Calculated properties

amorphous HfO2 with 6.7 OH per nm², reaction HfCl4 → HfCl3* + Cl* at a full inhibitor layer of butylphosphonic acid (bound by BuPO3H2 + OH* → PC4H10O3* + H2O; 3.3 per nm²), less one molecule per cell,, 1.19 nm² cell by ωB97M-V//r2SCAN+rVV10 (remark: not checked against measurements; one patch of a glass that a learned potential made) → reaction energy (from the separated reactants to the adsorbed products) -2.01 eV
regular Si-Si bond with added H and NH2 near the interface of SiO2 on Si(001) (model 2), depth in Si = 1.9 Å, relative to interface 1 by DFT (r2SCAN) (remark: one site in one model; a lower structure may be missing; not checked against measurements) → binding energy (positive if bound) relative to a free H atom and a free NH2 radical (charge 0 before and after) 4.79 eV, binding energy (positive if bound) relative to a free H atom and a free NH2 radical (Fermi level at the VBM of Si) 4.79 eV, binding energy (positive if bound) relative to a free H atom and a free NH2 radical (Fermi level at mid-gap of Si) 4.79 eV, binding energy (positive if bound) relative to a free H atom and a free NH2 radical (Fermi level at the CBM of Si) 4.79 eV
gas-phase protonolysis TS for SiH2I2 + CH3OH → SiHI2OCH3 + H2, singlet pathway by ωB97X-D3(BJ) → magnitude of the imaginary frequency 1350 cm-1, Si-H distance (additional bond between the two reactants) 1.88 Å, Si-H Mayer bond order (additional bond between the two reactants) 0.18, total Hirshfeld charge on the first reactant's atoms -0.16 e
S vacancy near the interface of a-Al2O3 on ML MoS2, 1.5 Å into the monolayer MoS2 from interface 1, total charge 0, reaction: the S vacancy + H2 → 2 H on its cations by r2SCAN+rVV10 (remark: one path at one site in one model; a lower spin state wasn't relaxed; not checked against measurements) → energy of the transition state relative to the neutral site alone and H2 in the gas 0.68 eV